H interstitial near the SiO2–Ge(001) interface, 2.4 Å deep in the amorphous SiO2 measured from interface #2, number of bonds: 1 to O for charge +1 e, 1 to H for charge -1 e
functional: HSE06 hybrid DFT
remark: one site in one model; the defect moves or rebonds away from this site; its depth differs with its charge; this method missed its lab check
thermodynamic transition level ε(+1/-1) relative to the Ge valence band maximum: 0.39 eV
CTL (+1/-1) depth below the Ge CBM: 0.27 eV
+1/-1 trap level above the valence band edge of amorphous SiO2: 4.09 eV
(+1/-1) charge transition level below the CBM of amorphous SiO2: 3.38 eV

H interstitial near the GeO2–Ge(110) interface, 7.7 Å from interface 1 into the Ge, q = +1: bonded to 2 Ge, q = -1: bonded to 1 Ge
functional: HISS
remark: one site in one model; a metastable level in HSE06; the same calculation in HSE06 missed its lab check
thermodynamic transition level ε(+1/0) relative to the Ge valence band maximum: 0.85 eV

complex of one oxygen vacancy and 2 hydrogen atoms near the interface of HfO2 on Ge(001), located 0.4 Å into the amorphous HfO2 film from interface 1, the upper (001) germanium surface
functional: HSE06 hybrid DFT
remark: one site in one model; one charge is only metastable; the passivant doesn't stay bonded at the defect; includes a wider rearrangement of the stack; this method missed its lab check
thermodynamic transition level ε(+2/+1) relative to the Ge valence band maximum: 1.04 eV

near-interfacial V_O (N added) in Al2O3/Ge(001), located 0.4 Å into the amorphous Al2O3 film from interface 1, the upper (001) germanium surface
functional: HSE06 hybrid DFT
remark: one site in one model; one charge is only metastable; this method missed its lab check
thermodynamic transition level ε(+1/0) relative to the Ge valence band maximum: -0.04 eV